Computed values

Crystal; Space group; System; Functional; Remark; Formation energy in the 0 charge state with the Fermi level at the valence band maximum [eV]
4H-silicon carbide; P6₃mc; Wᵢ, using elemental reference phases for the atomic chemical potentials; HSE06; "a lower state may be missing; a hybrid suits this metal reservoir poorly; not checked against measurements"; 9.99